the gas-phase dissociation GeH3(NHtBu) → GeH3 + NHtBu was studied in CCSD(T)//ωB97X-D3(BJ) (remark: not checked against measurements), where its bond strength (BDE, 0 K) equals 3.36 eV.